Computed values

Formula	System	Theory	Remark	Axial ⁹¹Zr hyperfine coupling b (A∥ = a + 2b) [MHz]
monoclinic zirconium(IV) oxide	C(O)–La(Zr) center, charge 0, spin 1/2, on the O site with 4 Zr at a mean 2.21 Å, about C1 symmetry, nucleus: Zr with 6 O at 2.03 to 2.22 Å and 1 C at 2.54 Å, 2.54 Å from the atom with the most spin	PBEsol on HSE06 geometries	the isotropic part lacks core polarization	-11.4